Calculated properties

- 4H-silicon carbide, W<sub>i</sub> center, charge-state-specific ground-state geometry: hybrid DFT (HSE06) (remark: not checked against measurements) hydrostatic strain-induced shift in formation energy for charge state q = 0 at ΔV/V = -1.5% 325 meV, hydrostatic strain-induced shift in formation energy for charge state q = 0 at ΔV/V = +1.5% -311 meV, ΔE<sub>form</sub> (-2% biaxial strain, (001) plane, q = 0) 1167 meV, ΔE<sub>form</sub> (+2% biaxial strain, (001) plane, q = 0) -1088 meV, change in defect formation energy at -1% strain under uniaxial stress along [100] for charge state 0, most favorable orientation 222 meV, change in defect formation energy at +1% strain under uniaxial stress along [100] for charge state 0, most favorable orientation -223 meV
- IGZO in P2/m, N<sub>O</sub>–F<sub>i</sub> complex, ordered cation arrangement, most stable geometry at each charge q: hybrid DFT (HSE06) (remark: the pair may not be bound; not checked against measurements) change in defect formation energy at -1.5% volumetric strain under hydrostatic deformation, charge state -2, Fermi level at the VBM 130 meV, change in defect formation energy at +1.5% volumetric strain under hydrostatic deformation, charge state -2, Fermi level at the VBM -135 meV, strain-induced shift in formation energy under -2% in-plane biaxial strain on (001), q = -2, E<sub>F</sub> = E<sub>VBM</sub> 461 meV, strain-induced shift in formation energy under +2% in-plane biaxial strain on (001), q = -2, E<sub>F</sub> = E<sub>VBM</sub> -488 meV, formation energy relative to the unstrained crystal at -1% strain under [100] uniaxial stress, charge -2, Fermi energy at the valence band edge 51 meV, formation energy relative to the unstrained crystal at +1% strain under [100] uniaxial stress, charge -2, Fermi energy at the valence band edge -51 meV
- diamond cubic Si in Fd-3m, vacancy of Si next to a vacancy of Si, in its lowest form at each charge: hybrid DFT (HSE06) change in defect formation energy at -1.5% volumetric strain under hydrostatic deformation, charge state +1, Fermi level at the VBM -249 meV, change in defect formation energy at +1.5% volumetric strain under hydrostatic deformation, charge state +1, Fermi level at the VBM 199 meV, change in defect formation energy at +2% biaxial strain in the (001) plane, most favorable orientation, charge state +1, Fermi level at the VBM 249 meV, ΔE<sub>form</sub> (-1% strain, uniaxial stress ∥ [110], q = +1, E<sub>F</sub> at VBM, most stable orientation) -297 meV, ΔE<sub>form</sub> (+1% strain, uniaxial stress ∥ [110], q = +1, E<sub>F</sub> at VBM, most stable orientation) 27 meV
- monoclinic hafnium oxide, Mg<sub>Hf</sub>–H<sub>i</sub> complex, charge-state-specific ground-state geometry: hybrid DFT (HSE06) (remark: the pair may not be bound; not checked against measurements) change in defect formation energy at -1.5% volumetric strain under hydrostatic deformation, charge state -3, Fermi level at the VBM 156 meV, change in defect formation energy at +1.5% volumetric strain under hydrostatic deformation, charge state -3, Fermi level at the VBM -103 meV, strain-induced shift in formation energy under +2% in-plane biaxial strain on (001), q = -3, E<sub>F</sub> = E<sub>VBM</sub> -331 meV, formation energy relative to the unstrained crystal at -1% strain under [100] uniaxial stress, charge -3, Fermi energy at the valence band edge 184 meV, formation energy relative to the unstrained crystal at +1% strain under [100] uniaxial stress, charge -3, Fermi energy at the valence band edge -176 meV
- gallium nitride, O<sub>i</sub> center, charge-state-specific ground-state geometry: hybrid DFT (HSE06) (remark: the same atoms are lower as another defect; not checked against measurements) change in defect formation energy at -1.5% volumetric strain under hydrostatic deformation, charge state +1, Fermi level at the VBM 232 meV, change in defect formation energy at +1.5% volumetric strain under hydrostatic deformation, charge state +1, Fermi level at the VBM -224 meV, strain-induced shift in formation energy under -2% in-plane biaxial strain on (001), q = +1, E<sub>F</sub> = E<sub>VBM</sub> 553 meV, strain-induced shift in formation energy under +2% in-plane biaxial strain on (001), q = +1, E<sub>F</sub> = E<sub>VBM</sub> -403 meV, ΔE<sub>form</sub> (-1% strain, uniaxial stress ∥ [100], q = +1, E<sub>F</sub> at VBM, most stable orientation) 82 meV, ΔE<sub>form</sub> (+1% strain, uniaxial stress ∥ [100], q = +1, E<sub>F</sub> at VBM, most stable orientation) -83 meV
- MgO in Fm-3m, N on O's site next to a vacancy of Mg, in its lowest form at each charge: hybrid DFT (HSE06) (remark: the supercell may bias an open shell's anisotropy; not checked against measurements) change in defect formation energy at -1.5% volumetric strain under hydrostatic deformation, charge state -1, Fermi level at the VBM 77 meV, change in defect formation energy at +1.5% volumetric strain under hydrostatic deformation, charge state -1, Fermi level at the VBM -82 meV, change in defect formation energy at -2% biaxial strain in the (001) plane, most favorable orientation, charge state -1, Fermi level at the VBM 21 meV, change in defect formation energy at +2% biaxial strain in the (001) plane, most favorable orientation, charge state -1, Fermi level at the VBM -268 meV, ΔE<sub>form</sub> (-1% strain, uniaxial stress ∥ [110], q = -1, E<sub>F</sub> at VBM, most stable orientation) -22 meV, ΔE<sub>form</sub> (+1% strain, uniaxial stress ∥ [110], q = -1, E<sub>F</sub> at VBM, most stable orientation) -137 meV
- C in Fd-3m, Al on C's site next to As on C's site, in its lowest form at each charge: hybrid DFT (HSE06) change in defect formation energy at -1.5% volumetric strain under hydrostatic deformation, charge state +2, Fermi level at the VBM 765 meV, change in defect formation energy at +1.5% volumetric strain under hydrostatic deformation, charge state +2, Fermi level at the VBM -749 meV, change in defect formation energy at -2% biaxial strain in the (001) plane, most favorable orientation, charge state +2, Fermi level at the VBM 2066 meV, change in defect formation energy at +2% biaxial strain in the (001) plane, most favorable orientation, charge state +2, Fermi level at the VBM -1272 meV, ΔE<sub>form</sub> (-1% strain, uniaxial stress ∥ [110], q = +2, E<sub>F</sub> at VBM, most stable orientation) 380 meV, ΔE<sub>form</sub> (+1% strain, uniaxial stress ∥ [110], q = +2, E<sub>F</sub> at VBM, most stable orientation) -463 meV
- A-type lanthanum oxide, C<sub>La</sub> center, charge-state-specific ground-state geometry: hybrid DFT (HSE06) (remark: not checked against measurements) change in defect formation energy at -1.5% volumetric strain under hydrostatic deformation, charge state +1, Fermi level at the VBM 45 meV, change in defect formation energy at +1.5% volumetric strain under hydrostatic deformation, charge state +1, Fermi level at the VBM -74 meV, strain-induced shift in formation energy under -2% in-plane biaxial strain on (001), q = +1, E<sub>F</sub> = E<sub>VBM</sub> -381 meV, strain-induced shift in formation energy under +2% in-plane biaxial strain on (001), q = +1, E<sub>F</sub> = E<sub>VBM</sub> 204 meV, ΔE<sub>form</sub> (-1% strain, uniaxial stress ∥ [100], q = +1, E<sub>F</sub> at VBM, most stable orientation) -12 meV, ΔE<sub>form</sub> (+1% strain, uniaxial stress ∥ [100], q = +1, E<sub>F</sub> at VBM, most stable orientation) 14 meV
- alpha-alumina, F<sub>O</sub>–V<sub>O</sub> complex, charge-state-specific ground-state geometry: hybrid DFT (HSE06) (remark: not checked against measurements) change in defect formation energy at -1.5% volumetric strain under hydrostatic deformation, charge state +1, Fermi level at the VBM 10 meV, change in defect formation energy at +1.5% volumetric strain under hydrostatic deformation, charge state +1, Fermi level at the VBM -18 meV, strain-induced shift in formation energy under -2% in-plane biaxial strain on (001), q = +1, E<sub>F</sub> = E<sub>VBM</sub> 56 meV, strain-induced shift in formation energy under +2% in-plane biaxial strain on (001), q = +1, E<sub>F</sub> = E<sub>VBM</sub> 100 meV, ΔE<sub>form</sub> (-1% strain, uniaxial stress ∥ [100], q = +1, E<sub>F</sub> at VBM, most stable orientation) -12 meV, ΔE<sub>form</sub> (+1% strain, uniaxial stress ∥ [100], q = +1, E<sub>F</sub> at VBM, most stable orientation) 4 meV
- β-gallium oxide, N<sub>O</sub>–N<sub>O</sub> complex, charge-state-specific ground-state geometry: hybrid DFT (HSE06) (remark: not checked against measurements) hydrostatic strain-induced shift in formation energy for charge state q = 0 at ΔV/V = -1.5% 44 meV, hydrostatic strain-induced shift in formation energy for charge state q = 0 at ΔV/V = +1.5% -39 meV, ΔE<sub>form</sub> (-2% biaxial strain, (001) plane, q = 0) 418 meV, ΔE<sub>form</sub> (+2% biaxial strain, (001) plane, q = 0) -351 meV, formation energy change ΔE<sub>form</sub> of the defect in charge state 0 (uniaxial stress ∥ [100], -1% strain) 91 meV, formation energy change ΔE<sub>form</sub> of the defect in charge state 0 (uniaxial stress ∥ [100], +1% strain) -82 meV
- c-indium oxide, Rh<sub>In</sub> center, charge-state-specific ground-state geometry: hybrid DFT (HSE06) (remark: the supercell may bias an open shell's anisotropy; not checked against measurements) change in defect formation energy at -1.5% volumetric strain under hydrostatic deformation, charge state +2, Fermi level at the VBM -64 meV, change in defect formation energy at +1.5% volumetric strain under hydrostatic deformation, charge state +2, Fermi level at the VBM 56 meV, change in defect formation energy at -2% biaxial strain in the (001) plane, most favorable orientation, charge state +2, Fermi level at the VBM -54 meV, change in defect formation energy at +2% biaxial strain in the (001) plane, most favorable orientation, charge state +2, Fermi level at the VBM 72 meV, ΔE<sub>form</sub> (-1% strain, uniaxial stress ∥ [110], q = +2, E<sub>F</sub> at VBM, most stable orientation) -36 meV, ΔE<sub>form</sub> (+1% strain, uniaxial stress ∥ [110], q = +2, E<sub>F</sub> at VBM, most stable orientation) -2 meV
- germanium, Zn<sub>i</sub> center, charge-state-specific ground-state geometry: hybrid DFT (HSE06) change in defect formation energy at -1.5% volumetric strain under hydrostatic deformation, charge state +1, Fermi level at the VBM 121 meV, change in defect formation energy at +1.5% volumetric strain under hydrostatic deformation, charge state +1, Fermi level at the VBM -117 meV, strain-induced shift in formation energy under -2% in-plane biaxial strain on (001), q = +1, E<sub>F</sub> = E<sub>VBM</sub> 298 meV, strain-induced shift in formation energy under +2% in-plane biaxial strain on (001), q = +1, E<sub>F</sub> = E<sub>VBM</sub> -38 meV, formation energy relative to the unstrained crystal at -1% strain under [110] uniaxial stress, charge +1, Fermi energy at the valence band edge 116 meV, formation energy relative to the unstrained crystal at +1% strain under [110] uniaxial stress, charge +1, Fermi energy at the valence band edge -10 meV